Calculated properties

Fe2Ni3 [R-3m], +0.75% biaxial strain in the (0001) plane by PBE → density of states within about 0.2 eV of the Fermi level 1.115 states/eV per atom, spin polarisation near the Fermi level -67.08 %, largest spin moment on one atom 2.530 μB
trigonal Ag$_2$Ga$_2$SSe$_3$ [P3m1, #156] by PBEsol+D3(BJ) → density of states within about 0.2 eV of the Fermi level 0.401 states/eV per atom